Simulation summary

| formula | space group | measured | theory | theoretical E_g^dir (with SOC) [eV] |
|---|---|---|---|---|
| BiLa2Tl3Se6 | C2/m, No. 12 | - | r²SCAN+rVV10 | 1.39 |
| TaNa2KS4 | Pmn21, No. 31 | - | r²SCAN+rVV10 | 3.08 |
| Sn2BaCl6 | C2/m, No. 12 | - | r²SCAN+rVV10 | 3.42 |
| InYTl2I6 | R3, No. 146 | - | r²SCAN+rVV10 | 2.56 |
| AuYTe2 | Cm, No. 8 | - | r²SCAN+rVV10 | 0.38 |
| SnBi3Cs3S8 | R-3m, No. 166 | - | r²SCAN+rVV10 | 1.77 |
| HgLi2GeSe4 | I-42m, No. 121 | HgLi2GeSe4 (orthorhombic, Pmn21): band gap 2.27 eV | r²SCAN+rVV10 | 1.27 |
| HgK2Po2 | Ibam, No. 72 | - | r²SCAN+rVV10 | 0.44 |
| HfAg2BaF8 | P2/m, No. 10 | - | DFT-r2SCAN | 2.79 |
| BiAc2K3O6 | C2/m, No. 12 | - | DFT-r2SCAN | 3.41 |
| BaH2I | Fmmm, No. 69 | - | r²SCAN+rVV10 | 3.39 |
| Tl5InI6 | C2/m | - | r²SCAN+rVV10 | 1.67 |
| Ca2AgBiSe4 | P2/m | - | r²SCAN+rVV10 | 0.59 |
| PbCa3Te4 | Pmmm, No. 47 | - | r²SCAN+rVV10 | 1.54 |
| Nb2Tl4S11 | P-1, No. 2 | - | r²SCAN+rVV10 | 1.33 |
| Bi2PbF8 | C2/m, No. 12 | - | DFT-r2SCAN | 4.13 |